Formula, Symmetry, System, experimental value, Functional, Remark, Result
ErOBr, P4/nmm, -, -, HSE06+D3, 4f levels left out, calculated electronic band gap 5.5 eV
AlCdAgTe3, "I-42d, tetragonal", -, -, DFT-HSE06, -, calculated electronic band gap 1.8 eV
Ta3Te2, "I4/mmm, tetragonal", -, -, DFT-r2SCAN, -, calculated electronic band gap 0.0 eV
AgHg2InSe4, I-42m, temperature: 300, -, DFT-HSE06, k-mesh untested, "largest principal value of the lattice thermal conductivity tensor at room temperature (HSE06, phonon BTE) 0.87 W/mK; average isotopically pure lattice thermal conductivity at room temperature (BTE, HSE06) 0.85 W/mK; phonon thermal conductivity along a at room temperature from the BTE with HSE06 force constants 0.87 W/mK; κ_lat along the b axis at room temperature from the phonon Boltzmann equation in HSE06 0.87 W/mK; lattice part of the thermal conductivity parallel to c at room temperature (Boltzmann transport theory, HSE06 hybrid DFT) 0.80 W/mK"
Sc2HfSe4, Cmmm, -, -, "r²SCAN, from the Fermi surface", -, average plasma frequency 3.86 eV
GaCuTeS, "Cc, monoclinic", -, -, DFT-r2SCAN, -, largest principal value of the r2SCAN BTE lattice thermal conductivity tensor at room temperature 8.98 W/mK
Ga2Zn3Se6, "R3, rhombohedral", -, -, DFT-HSE06, -, HSE06 minimum same-k energy spacing from the lowest conduction band to the next near the conduction band minimum (up to 5 eV) 0.91 eV
MnZr6Te2, "P-62m, hexagonal", "wavelength: 633, thickness: 10", -, "r²SCAN, from the optical spectrum", -, ħω_p (Drude) 2.49 eV
Cd2HgSe3, "Cc, monoclinic", -, -, r²SCAN+rVV10, -, calculated minimum vertical gap between the valence and conduction bands 0.43 eV
Pb3AlZr5, "P6_3/mcm, hexagonal", -, -, DFT-r2SCAN, -, bulk modulus B 106 GPa
Mo13Nb3, "R-3m, rhombohedral", spin-orbit: if heavy, -, "phonons alone in r²SCAN, at 300 K", -, "ρ_ph(300 K) from r2SCAN with any SOC correction 5.88 μΩ cm; electron MFP at room temperature (r²SCAN, incl. SOC correction if any) 15.8 nm"
BePd6Sb2, "P-62m, hexagonal", -, -, "the Boltzmann equation for a metal (on r²SCAN's electron-phonon coupling, with PBEsol's spin-orbit correction)", -, "electron MFP at room temperature (r²SCAN, incl. SOC correction if any) 10.4 nm; ρ_ph(300 K) from r2SCAN with any SOC correction 19.53 μΩ cm; line resistivity at 8 nm linewidth and 300 K (square cross-section, r2SCAN with any spin-orbit coupling correction) 43.6 μΩ cm; Drude relaxation time at room temperature 14.6 fs; ρ_max/ρ_min over directions (r2SCAN, SOC-corrected where applicable) 1.04; minimum over directions of the phonon-limited resistivity ρ at room temperature (r2SCAN, with SOC correction if any) 19.27 μΩ cm"
Al2Pd, "Fm-3m, cubic", -, -, DFT-r2SCAN, -, "London magnetic penetration depth of the defect-free crystal (r2SCAN plus any SOC correction) 28 nm; clean-limit coherence length (r2SCAN, with any SOC correction) 2783 nm; λ × mean-squared phonon energy from r2SCAN (SOC correction included, if any) 239 meV²; r2SCAN logarithmically averaged phonon energy ħω_log, with the spin-orbit coupling correction if any 17.8 meV; clean-limit depairing current density 4.8 MA/cm²"
Hf2Te, P63/mmc, (20-21) surface, -, r²SCAN+rVV10, -, electron work function 4.0 eV
CdCa3O4, "Imm2, orthorhombic", "wavelength: 248, thickness: 2000, diameter: 50, bias: 3, gap: HSE06, bands: semilocal, electron mobility: 50", -, "HSE06, with r²SCAN's spin-orbit correction", with an input set by hand, calculated bandgap of the photodiode absorber 3.39 eV
tetragonal Y2Ge2O7, -, -, -, DFT-r2SCAN, -, calculated Kane parameter E_p for the transition across the lowest direct bandgap 1.53 eV
Zn2Ba2Ge3, "C2/m, monoclinic", -, -, DFT-r2SCAN, -, V/N 27 Å³ per atom
Ga2Sr3P4, "C2/c, monoclinic", "temperature: 600, bands: hse06, carriers: electrons, doping: 19", -, perturbation theory (r²SCAN+U), -, ε_inf specified in the AMSET settings 8.2
Dy4Ba3O9, "R32, rhombohedral", -, -, "r²SCAN0, of the electrons alone, at long wavelengths", -, birefringence magnitude 0.021; optical refractive index 1.888
ZnRbCl3, "Cmc2_1, orthorhombic", -, -, r²SCAN+rVV10, -, G 7 GPa; tensile modulus 17 GPa
Co3MnGe2, "P-3m1, trigonal", -, -, DFT-r2SCAN, -, formation energy per atom -0.2 eV per atom
Cd2O3H2, "P-3m1, trigonal", -, -, DFT-r2SCAN, -, ε_∞ (r2SCAN) 3.96
CuV2O6, P-1, "gap: own, wavelength: 365, period: 100, width: 30, height: 150", -, "Meep, on r²SCAN+U", -, WGP extinction ratio at 365 nm 10.6 dB; pass-axis transmittance of the wire grid at 365 nm 79 %
ZnZr2N, "Cmcm, orthorhombic", -, -, DFT-r2SCAN, -, crystallographic density D_x 6.97 g/cm³; formation energy ΔE_cp relative to the most competing phases 27 meV per atom; E_coh per atom 5.56 eV per atom; DOS at the Fermi level 0.48 per eV per atom
Mn2TaSe6, C2/m, -, -, DFT-r2SCAN, -, calculated electronic band gap 0.0 eV
MgV2As2O8F2, "P1, triclinic", -, -, Boltzmann equation in r²SCAN+U, without scattering by spins, ratio of maximum to minimum directional lattice thermal conductivity at room temperature from the Boltzmann transport equation with r2SCAN+U 1.35; smallest principal value of the lattice thermal conductivity tensor at room temperature from the Boltzmann transport equation with r²SCAN+U 1.66 W/mK; r2SCAN+U direction-averaged lattice thermal conductivity κ_L at room temperature 2.02 W/mK
KTa2Te4, Pmm2, -, -, r²SCAN+rVV10, -, V/N 31 Å³ per atom
GaSr2, "Pnma, orthorhombic", (011) slab, -, r²SCAN+rVV10, -, electron work function 2.5 eV
chalcopyrite-type ZnGeP2, -, -, electronic permittivity 10.07 (chalcopyrite), r²SCAN with independent particles and HSE06's gap, -, spread of the absorption onset energy E_onset between polarisations 0.09 eV; ε_∞ (IPA) 9.91
Hf2Sn, P63/mmc, -, -, DFT-r2SCAN, -, formation energy per atom -0.3 eV per atom
Cu2BaO2, "I4_1/amd, tetragonal", -, -, phonons at Γ and the response to a field (r²SCAN+U), -, low-frequency dielectric constant used as input to AMSET 13.8; effective phonon energy for polar optical scattering 25 meV
3R-GaCuO2, -, temperature: 300, -, DFT-PBEsol, -, "lattice thermal conductivity along the most conductive direction at room temperature from the Boltzmann transport equation with PBEsol 38.59 W/mK; κ_l,avg (300 K, isotopically pure, BTE, PBEsol) 26.98 W/mK; proportion of heat-carrying phonon scattering caused by 4-phonon interactions at room temperature (Peierls-Boltzmann equation, DFT-PBEsol) 17.0 %; phonon mean free path at 50% cumulative lattice thermal conductivity at room temperature (BTE, PBEsol) 100.8 nm; a-axis lattice thermal conductivity at room temperature (BTE, PBEsol) 20.49 W/mK; BTE-calculated LTC parallel to the b axis at room temperature using the PBEsol functional 20.49 W/mK"